Calculated properties

[harmonic transition-state theory on rev-vdW-DF2] CF3C(O)CO(ads) → CC(CF3)O(ads) + O(ads) on the Ir(100) surface (remark: this method missed its lab check on barriers): log10(k1/s⁻¹), forward step, T = 200 °C = 3.2, log10(k1/s⁻¹), forward step, T = 300 °C = 4.9, log10(k1/s⁻¹), forward step, T = 400 °C = 6.0, log10 of the site-normalized backward rate constant in s⁻¹ at unit coverages, 300 °C = 4.6